Calculated properties

The Ni_In defect in rhombohedral Ti3InS6 (titanium indium sulfide) [R-3] (substitution level 1/4) was studied in r²SCAN+rVV10, where its density of states within about 0.4 eV of the Fermi energy equals 0.563 states/eV per atom. The Cu_Co defect in tetragonal W2RhCo intermetallic [I4/mmm] (substitution level 1/8) was studied in GGA-PBEsol, where its density of states within about 0.4 eV of the Fermi energy equals 0.620 states/eV per atom.